{"compound": "Ba3V4O13", "space_group": "C2/c", "method": "r2SCAN+U", "incompressibility [GPa]": 45}
{"compound": "Zr₂BS MAX phase", "method": "DFT-r2SCAN", "incompressibility [GPa]": 148}
{"compound": "BaSiF6", "space_group": "F-43m", "method": "DFT-r2SCAN", "theoretical density [g/cm³]": 3.67, "energy above the convex hull of competing phases [meV atom⁻¹]": 48, "cohesive energy of the solid [eV atom⁻¹]": 5.29, "experiment": "BaSiF6 (R-3m): density 4.29 g/cm³ (294 K)"}
{"compound": "hexagonal Cr₃AlC₂", "space_group": "P6₃/mmc, hexagonal", "system": "(10-10) face", "method": "DFT-r2SCAN", "remark": "on (10−10), next to Cr", "H₂ dissociation barrier relative to the adsorbed molecule at the r2SCAN level [eV]": 0.09, "r²SCAN transition state energy for dissociative chemisorption of H₂ [eV]": -0.16}
{"compound": "Y2Ge5", "space_group": "Pmmn", "method": "DFT-r2SCAN", "volume [Å3/atom]": 21.0}
{"compound": "rhombohedral Bi₂MgSnO₆", "space_group": "R3, rhombohedral", "method": "r2SCAN+rVV10", "theoretical density [g/cm³]": 8.32, "energy above the convex hull of competing phases [meV atom⁻¹]": 26, "cohesive energy of the solid [eV atom⁻¹]": 4.58}
{"compound": "tetragonal MgIn₂SnAs₄", "space_group": "I-42m, tetragonal", "system": "selenium interstitial defect", "method": "the study of a defect (r2SCAN+rVV10, against HSE06's band edges)", "E_form (mid-gap Fermi level, growth conditions favoring the defect) [eV]": 2.78, "midgap interstitial formation energy E_form relative to the elemental phase [eV]": 1.23}
{"compound": "monoclinic Zn₁₆Ti₇SnO₃₂", "space_group": "C2/m, monoclinic", "system": "(021) face", "method": "DFT-r2SCAN", "surface formation energy [J m-2]": 1.10}
{"compound": "monoclinic NpTi₂O₆", "space_group": "C2/m, monoclinic", "method": "DFT-r2SCAN", "volume [Å3/atom]": 12.4}
{"compound": "tetragonal Sr₃PbCl₈", "space_group": "I4/mmm, tetragonal", "system": "(112) face", "method": "DFT-r2SCAN", "ionization potential [eV]": 7.45}
{"compound": "monoclinic FeCo₄Ni₈", "space_group": "C2/m, monoclinic", "method": "DFT-r2SCAN", "mean E_vac for a set of vacancies [eV]": 1.64}
{"compound": "La3Pt8Ga3", "space_group": "Pnnm", "method": "r2SCAN+rVV10", "shear modulus [GPa]": 39, "E [GPa]": 107}
{"compound": "trigonal In₂Te", "space_group": "P-3m1, trigonal", "system": "(01-11) face", "method": "r2SCAN+rVV10", "surface formation energy [J m-2]": 0.38}
{"compound": "monoclinic Sr₄PI₅", "space_group": "C2/m, monoclinic", "method": "DFT-r2SCAN", "magnetic moment per atom [Bohr magnetons per atom]": 0.00}
{"compound": "monoclinic Pt₃Bi₂Se₂", "space_group": "C2/m, monoclinic", "method": "DFT-r2SCAN", "incompressibility [GPa]": 67}
{"compound": "trigonal Li₇Hg₂", "space_group": "P-3m1, trigonal", "method": "DFT-r2SCAN", "formation energy per atom [eV atom⁻¹]": -0.25}
{"compound": "RhSbSe", "space_group": "P213", "method": "a search for surface states (r2SCAN)", "calculated extent of unoccupied surface states into the band gap [eV]": 0.22, "calculated in-gap extent of occupied surface states above the bulk VBM [eV]": 0.31, "calculated part of the energy gap Eg taken up by surface states [eV]": 0.53}
{"compound": "cubic dicalcium germanide", "space_group": "Fm-3m, cubic", "method": "DFT-HSE06", "calculated band gap Eg [eV]": 1.02}
{"compound": "hexagonal Sc₃Sn", "space_group": "P6₃/mmc, hexagonal", "method": "DFT-r2SCAN", "maximum local moment m_max [μB]": 0.57, "volume magnetization μ0M [T]": 0.30, "absolute spin polarisation at the Fermi level [%]": 21, "energy of the lowest non-ferromagnetic order relative to the ferromagnetic state [meV per magnetic atom]": 24}
{"compound": "orthorhombic WMn₂B", "space_group": "Cmcm, orthorhombic", "method": "r2SCAN+rVV10", "calculated band gap Eg [eV]": 0.00}
{"compound": "rhombohedral Sr₄HfO₆", "space_group": "R-3c, rhombohedral", "system": "lithium interstitial defect", "method": "r2SCAN, against HSE06's band edges", "EC − ED [eV]": 0.64, "min(ET − EV, EC − ET) for the deepest defect level [eV]": 0.64}
{"compound": "tetragonal Ga₂MoO₆", "space_group": "P4₂/mnm, tetragonal", "method": "DFT-r2SCAN", "volume [Å3/atom]": 10.3}
{"compound": "chalcopyrite lithium selenoindate", "method": "DFT-HSE06", "calculated band gap Eg [eV]": 2.57, "experiment": "LiInSe2 (Pna21): band gap 2.83 eV (298 K)"}
{"compound": "orthorhombic barium digermanate", "space_group": "Cmce, orthorhombic", "method": "G0W0@r2SCAN", "calculated G0W0 band gap [eV]": 4.70}
{"compound": "Cs3Au2Br11", "space_group": "P21/c", "method": "DFT-HSE06", "calculated band gap Eg [eV]": 2.19}
{"compound": "tetragonal Nb₃B₂", "space_group": "P4/mbm, tetragonal", "system": "(301) face", "method": "DFT-PBEsol", "surface formation energy [J m-2]": 3.40}
{"compound": "orthorhombic lead(II) zirconate", "system": "fluorine interstitial defect", "method": "the study of a defect (r2SCAN, against HSE06's band edges)", "E_form (mid-gap Fermi level, growth conditions favoring the defect) [eV]": 0.83, "midgap interstitial formation energy E_form relative to the elemental phase [eV]": -2.34}
{"compound": "cubic ScNi", "space_group": "Pm-3m, cubic", "system": "(211) face, NM calculation", "method": "r2SCAN+rVV10", "E_vac − EF [eV]": 3.38}
{"compound": "triclinic Cu₂InAlSe₃S", "space_group": "P1, triclinic", "method": "DFT-r2SCAN", "theoretical density [g/cm³]": 5.04, "energy above the convex hull of competing phases [meV atom⁻¹]": 25, "cohesive energy of the solid [eV atom⁻¹]": 3.73}
{"compound": "monoclinic Li₃RuO₄", "space_group": "P2/c, monoclinic", "method": "DFT-r2SCAN", "magnetic moment per atom [Bohr magnetons per atom]": 0.00}
{"compound": "monoclinic Sr₂DyRuO₆", "space_group": "C2/m, monoclinic", "method": "r2SCAN+rVV10", "theoretical density [g/cm³]": 6.53, "energy above the convex hull of competing phases [meV atom⁻¹]": -30}
{"compound": "hexagonal Y₃GaN₂", "space_group": "P6₃/mmc, hexagonal", "method": "DFT (LDA)", "magnetic moment per atom [Bohr magnetons per atom]": 0.00}